First-principles data

α2-Ti3Al(20-21)/tetragonal AlInAs2(100) [zincblende (110)] interface | r2SCAN+rVV10 with HSE06 band edges (remark: this method failed a lab check: a barrier's change between two metals on one substrate) | n-type barrier height 0.36 eV | p-type barrier height 1.03 eV
rhombohedral Ni3S2(10-11)/antifluorite Rh2P(100) interface | r2SCAN+rVV10 | separation work 3.01 J m⁻² | d_min (film–substrate) 2.32 angstrom | ΔΦ (Ni3S2 relative to Rh2P) 0.19 eV
cubic YP(100)/hexagonal BaAgP(10-10) interface | r2SCAN+rVV10 (remark: this method failed a lab check: work of separation) | separation work 0.78 J m⁻²
L21 Co2FeAl(111)/rhombohedral Ti5Al2C3(0001) interface | r2SCAN+rVV10 | separation work 4.65 J m⁻² | d_min (film–substrate) 2.36 angstrom | ΔΦ (Co2FeAl relative to Ti5Al2C3) -0.27 eV